parallel bilayer of H-WTe2 on PtS2 in AbC BcB stacking, stacking order: bottom → top, anions: uppercase, in-plane lattices: strained to match | HSE06-D3(BJ) on r2SCAN+rVV10 geometries (remark: not checked against measurements; sensitive to the layer spacing, which this method didn't relax) | energy relative to AbC AbA stacking: -11.40 meV per unit cell